r2SCAN on HSE06 geometries run on InGaZnO4 (P2/m), Sn on Ga's site next to a vacancy of Zn, Ga and Zn ordered in rows, charge 0, spin 1/2, about C1 symmetry, nucleus: O with 3 In at 2.20 to 2.22 Å, with the most spin (remark: this charge is never the stable one) finished: CQ(¹⁷O) = -10.0 MHz, spin-up minus spin-down electron count in the atom's Voronoi cell = 0.667 electrons
r2SCAN+rVV10 run on a-SiO2 with OH coverage of 4.1 nm⁻², C atom (bonded to 3 H and N; one of 6 alike) of intact adsorbed Al(NMe2)3, θ = 0.69 nm⁻² (remark: one small patch, and a learned potential made the glass; the surface is metastable, as it has a lower form; at best metastable, as a reacted form is lower) finished: bond length d(C-H) = 1.09 Å, bond length d(C-N) = 1.48 Å, vertical offset Δz from the highest non-H atom of the pre-adsorption surface = 1.2 Å
transition-state theory on ωB97M-V//r2SCAN+rVV10 run on Si(100)-(2×1):H, one H per surface dimer atom, reaction Si-H* + HfI4 → Si-HfI3* + HI (ligand exchange on a hydrogen-ended surface), surface supercell of 1.18 nm² (remark: not checked against measurements) finished: log k (base 10, s⁻¹) referenced to the adsorbed state, T = 300 °C = -1.3, log k (base 10, s⁻¹) referenced to the adsorbed state, T = 400 °C = 0.9
r²SCAN run on Ru (P63/mmc), Ni substituting for Ru at the I1 intrinsic stacking fault on (0001) (remark: this method missed its lab check; the reference site may not be converged) finished: change in fault energy per 1% of sites, estimated for a dilute random solid solution = -8.4 mJ/m²